DFT results

At the r²SCAN+rVV10 level, Pt adatom on free-standing 1H-phase MoS2 monolayer under 6% biaxial tension with a top-face and a bottom-face S vacancy placed as close as possible (remark: this method missed its lab check) shows an energy relative to an adatom on the pristine sheet (at its deepest site) of -3.73 eV and an energy relative to an adatom on the pristine sheet (at the transition state for passing through) of -3.72 eV.